Computed values

Pt4AlSi3 (Pm) by r2SCAN meta-GGA => mass density 12.22 g cm⁻³, atomization energy per atom 5.85 eV atom⁻¹, DOS at EF 0.196 per eV per atom
rhombohedral Sr6MgHfB6O18 (No. 148) by r2SCAN meta-GGA => mass density 4.61 g cm⁻³, energy above the convex hull of competing phases 16 meV per atom, atomization energy per atom 6.45 eV atom⁻¹
orthorhombic ZnLaCsTe3 (No. 63) by r2SCAN+rVV10 => mass density 5.22 g cm⁻³, energy above the convex hull of competing phases -3 meV per atom, atomization energy per atom 3.72 eV atom⁻¹ [measured: density 5.248 g/cm³ (orthorhombic, 153 K, calculated from X-ray cell)]
Fe3C-type Pd3Si, non-spin-polarized by r2SCAN meta-GGA => mass density 9.94 g cm⁻³, atomization energy per atom 4.85 eV atom⁻¹, DOS at EF 0.203 per eV per atom [measured: Pd3Si (Fe3C type, Pnma): density 10.12 g/cm³]
orthorhombic Ti2LuNaO6 (No. 26) by r2SCAN meta-GGA => mass density 5.96 g cm⁻³, energy above the convex hull of competing phases -25 meV per atom, atomization energy per atom 6.51 eV atom⁻¹
monoclinic FeCrP2O8 (No. 11) by r2SCAN+U => mass density 3.73 g cm⁻³, energy above the convex hull of competing phases 17 meV per atom
orthorhombic K2P3 (No. 70) by r2SCAN meta-GGA => mass density 1.97 g cm⁻³, energy above the convex hull of competing phases -36 meV per atom, atomization energy per atom 2.94 eV atom⁻¹
monoclinic Pd2CaNaSi (No. 5) by r2SCAN meta-GGA => mass density 4.90 g cm⁻³, energy above the convex hull of competing phases 58 meV per atom, atomization energy per atom 3.83 eV atom⁻¹, DOS at EF 0.33 per eV per atom